Compound; Symmetry; System; experimental value; Functional; Remark; Result
TaWVC3; R3; -; -; HSE06; -; mean density of states in a window of roughly ±0.2 eV centred on EF 0.600 states/eV per atom
HfIr₄Al₃; P4/mmm, No. 123; -; -; MS-B86bl; -; mean density of states in a window of roughly ±0.2 eV centred on EF 0.231 states/eV per atom
Sr4CdCuP2As2; Pm; -; -; r²SCAN; -; mean density of states in a window of roughly ±0.2 eV centred on EF 0.383 states/eV per atom
Mg₄Al; I4/m, No. 87; -; -; HSE06; -; mean density of states in a window of roughly ±0.2 eV centred on EF 0.350 states/eV per atom
Ga4AlP2Sb3; R3m; -; -; r2SCAN+rVV10; -; mean density of states in a window of roughly ±0.2 eV centred on EF 0.024 states/eV per atom
Au₇Sn; Fm3̄m, No. 225; -; -; r2SCAN-L; -; mean density of states in a window of roughly ±0.2 eV centred on EF 0.290 states/eV per atom
AlLaNi₂As₂; P3̄m1, No. 164; -; -; BLYP; -; mean density of states in a window of roughly ±0.2 eV centred on EF 0.147 states/eV per atom
beta-TiBr₃; -; P = 2 GPa; -; MS-PBEl; doubtful: the k-mesh, or the interpolation on it, may be too coarse; "mean density of states in a window of roughly ±0.2 eV centred on EF 0.497 states/eV per atom; spin polarization near EF 45.96 %; largest atomic spin magnetic moment 0.143 μB"
L12 Fe3Ga; Pm-3m; +1% biaxial strain in the (001) plane; unstrained Fe3Ga (Fm-3m): ordered moment 1.5 μB (for Fe, 298 K, site A); HSE03; -; "mean density of states in a window of roughly ±0.2 eV centred on EF 0.512 states/eV per atom; spin polarization near EF -48.41 %; largest atomic spin magnetic moment 3.022 μB; E(ε) − E(0) -5.944 meV per atom; average in-plane stress (σxx + σyy)/2 (tensile > 0) -3.998 GPa"
MgAgIn; F-43m; -; -; LAK; -; "mean density of states in a window of roughly ±0.2 eV centred on EF 0.407 states/eV per atom; average Fermi velocity 11.09 10⁵ m/s"
HfTiSe₂Te₂; P3m1, No. 156; biaxial ε∥ = -2%, (0001) plane; -; HSE06; -; mean density of states in a window of roughly ±0.2 eV centred on EF 0.220 states/eV per atom
ErZrTi2P2; I4mm; -; -; PBEsol; -; "mean density of states in a window of roughly ±0.2 eV centred on EF 1.796 states/eV per atom; spin polarization near EF -55.52 %; largest atomic spin magnetic moment 2.615 μB"
Ge₂Sn; P4/nmm, No. 129; -; -; SCAN+rVV10; -; mean density of states in a window of roughly ±0.2 eV centred on EF 0.473 states/eV per atom
TiNbW₂N₄; Amm2, No. 38; -; -; PBEsol; -; "mean density of states in a window of roughly ±0.2 eV centred on EF 0.279 states/eV per atom; arithmetic mean of the Voigt and Reuss shear moduli 240.4 GPa; E_VRH 590.7 GPa; Hill-averaged Poisson ratio 0.228; longitudinal wave speed cL in a polycrystal 7.633 km s⁻¹; vt (polycrystal) 4.529 km s⁻¹"
NaO₃; P2₁, No. 4; -0.5% strain applied along the [001] axis; -; PBEsol; -; mean density of states in a window of roughly ±0.2 eV centred on EF 1.153 states/eV per atom
Ca₂Pt₃Si; R3̄m, No. 166; -; -; vdW-DF2; -; mean density of states in a window of roughly ±0.2 eV centred on EF 0.451 states/eV per atom